HCN* → CH* + N* on Ru(10-11) by optB88-vdW//rev-vdW-DF2 (remark: not checked against measurements) => reaction energy (each species adsorbed separately) -1.06 eV
CH3CHCH2* → CH3CHCH* + H* on Ir(111) by RPBE//rev-vdW-DF2 (remark: not checked against measurements) => reaction energy (each species adsorbed separately) -0.13 eV
bare Si(100), with buckled dimers (p(2×2)), reaction Hf(NEtMe)4 → Hf(NEtMe)3* + NEtMe* (dissociative adsorption), slab model with a 1.18 nm² lateral cell by HSE06-D3(BJ)//r2SCAN+rVV10 (remark: not checked against measurements; other bonds change too) => reaction energy (from the separated reactants to the product) -4.00 eV
CH3C(O)CC(CH)O* → CH2C(O)CC(CH)O* + H* on Mo(110) by rev-vdW-DF2 (remark: not checked against measurements) => reaction energy (each species adsorbed separately) 0.01 eV